Computed values

Compound	Symmetry	Functional	Result
monoclinic Li3Cr2PuSe6	#12	DFT (r2SCAN)	magnetisation 0.53 T
orthorhombic AgMnVO4	#62	r2SCAN+U	gap slope with pressure -18.1 meV/GPa; calculated gap slope with log volume 1.88 eV; calculated least direct gap slope with log volume 2.17 eV; log moment slope with log volume 0.10; hydrostatic bulk modulus 104 GPa
C16H14CaO8	C2/c	r2SCAN+rVV10 shifted to the HSE06 gap	refractive index at 589 nm (at 41° from c) 1.56; refractive index at 589 nm (along b) 1.82; refractive index at 589 nm (at 36° from a) 1.92
monoclinic RbTi2Cl7	#11	r2SCAN+U+rVV10	energy above hull 0.0 meV/atom; density 2.80 g/cm³